First-principles data

ordered WSe₁.₅Te₀.₅ [P2/m], two-dimensional structure, number of layers: 2 / r2SCAN+D3(BJ) / electron effective mass 0.49 m_e
ordered In₀.₂Al₀.₆Ga₀.₂Sb [Cm] / HSE06 (remark: doubtful) / electron effective mass 0.16 m_e
AgAu₃In₄O₈ [R-3m] / OFR2 (remark: doubtful: the gap is so narrow that the bands may be inverted) / electron effective mass 0.76 m_e
Pb₅SnTe₆ [C2/m] / r²SCAN (remark: doubtful) / electron effective mass 0.15 m_e
CsAlH₂ [Cmcm] / r²SCAN / electron effective mass 0.29 m_e
MgAlGaSe₂Te₂ [C2] / PBEsol / electron effective mass 0.32 m_e
ordered Sr₀.₅Ca₀.₅InAlSe₄ [P422] / r²SCAN / electron effective mass 0.28 m_e
ordered Cd₀.₇₅Hg₀.₂₅Se [Cm] / HSE06 / electron effective mass 0.07 m_e
CsCuS [Cmcm] / optPBE-vdW / electron effective mass 0.45 m_e
Cs₂OsO₄ [I-42m] / PBEsol (remark: doubtful: two programs disagree under PBEsol) / electron effective mass 2.99 m_e
LaScH₂I₄ [C2/m] / r2SCAN+D3(BJ) (remark: doubtful) / electron effective mass 1.86 m_e
zirconium disulfide [R-3m], two-dimensional structure, number of layers: 2 / rVV10 / electron effective mass 0.50 m_e
CsKPdH₄ [I-4m2] / PBEsol / electron effective mass 0.82 m_e
stannous chloride [C2/m], two-dimensional structure, 1-layer / LDA / electron effective mass 0.49 m_e
ordered In₀.₂₅Ga₀.₇₅Te₀.₂₅Se₀.₇₅ [Cm], two-dimensional structure, number of layers: 2 / HISS / electron effective mass 0.16 m_e
ordered In₀.₅Al₀.₅Se [Cc] / HISS / electron effective mass 0.25 m_e
Ca₂In₂S₅ [P-3m1], two-dimensional structure, number of layers: 2 / LDA / electron effective mass 0.17 m_e
antimony trisulfide [P-1] / HSE12s / electron effective mass 0.58 m_e
ordered SrPb₂Te₁.₅Se₁.₅ [C2/m] / PBEsol / electron effective mass 0.17 m_e
PbCl₂F [I4/mmm] / HSEsol / electron effective mass 0.28 m_e
ordered Hf₀.₅Zr₀.₅S₃ [Pm] / r2SCAN+D3(BJ) / electron effective mass 0.74 m_e
GaSi₂GeC₃N [Pm] / rev-vdW-DF2 / electron effective mass 0.46 m_e
CaSn2S5 [Pmmn] / N12 / electron effective mass 0.34 m_e
SrCuO4 [P-1] / r2SCAN+D3(BJ) (remark: doubtful) / electron effective mass 1.39 m_e